Simulation summary

NbLaSn₂O₆ (Fm3̄m) / DFT-PBEsol / computed smallest direct gap: 1.191 eV
SiSe₂ (P6₂22) / HSEsol / computed smallest direct gap: 1.857 eV
TiPbO₃ (Amm2), (001) plane strained biaxially by -2% / GW (G₀W₀@PBE) / computed smallest direct gap: 4.495 eV
HgCdS₂ (P3m1), (101̄0) plane strained biaxially by -3.6% / HSE06@PBE / computed smallest direct gap: 1.086 eV
CdSrS₂O₈ (Amm2) / PBE0@PBE / computed smallest direct gap: 6.117 eV
Sr₆CN₂Se (P4/mmm), in the unit cell of Sr₆CN₂Te / DFT-HSE06 / computed smallest direct gap: 0.391 eV
Sr2TiZrO6 (P4/mmm), at 6 GPa / DFT-PBEsol / computed smallest direct gap: 2.099 eV
Co₃LiNa₂O₆ (C2/m) / DFT-PBE / computed smallest direct gap: 0.930 eV